Calculated properties

* model SiOCH: methylated a-SiO2, 2.8 Si-CH3 nm⁻², 1.4 OH nm⁻², reaction Ru(tmm)(CO)3 → Ru(tmm)(CO)2* + CO (Ru(tmm)(CO)3 = tricarbonyl(trimethylenemethane)ruthenium) at a full inhibitor layer of (dimethylamino)trimethylsilane (bound by SiMe3(NMe2) + H* → SiC3H9* + C2H7N; 0.7 per nm²), 1.45 nm² surface unit cell, gas-phase pressure of 10 Pa: transition-state theory on r2SCAN+rVV10 (remark: not checked against measurements; one patch of a glass that a learned potential made; the slab may have a lower form; with estimated vibrations) log10[k_des(product) (s⁻¹)] at 250 °C 12.2, log10 of the reaction probability at 250 °C -18.3